With vdW-DF3-opt1, we obtain for the (100) surface of MgSbSe2I (C2/m) (19.8 Å film) an ionization potential (IP) of 5.59 eV. With HSEsol, we obtain for the (10-10) surface of V3Cr3Ge2 (R32) (3.8 Å film) (remark: doubtful: it includes the strain energy of another functional's geometry) a surface energy γ of 2.78 J m⁻². With SCAN+rVV10, we obtain for Fe substituting for Nb in Nb2C (P-3m1) (1 in 18) a N(E) within ~0.4 eV of E_F of 0.473 states/eV per atom. With HSE06, we obtain for the (11-20) surface of RaSnF6 (R-3) (7.6 Å film) (remark: doubtful: it includes the strain energy of another functional's geometry) a surface energy γ of 0.18 J m⁻².